Simulation summary

When the reaction MoO2Cl2 → MoO2Cl* + Cl* at a full inhibitor layer of 1,3-dimethylimidazol-2-ylidene (bound by IMe → C5H7N2* + ½ H2; 2.6 per nm²) on bare Mo(110) (1.54 nm² cell, gas at 10 Pa) is calculated with transition-state theory on rev-vdW-DF2//r2SCAN+rVV10 (remark: not checked against measurements; an unconfirmed saddle; the inhibitors move aside, over an unknown barrier; with estimated vibrations), the log10 of the net rate per site in s⁻¹ at 250 °C, ignoring competing reactions is 4.2, the log10 of the net rate per site in s⁻¹ at 400 °C, ignoring competing reactions is 4.2 and the log10 of the net rate per site in s⁻¹ at 550 °C, ignoring competing reactions is 3.9.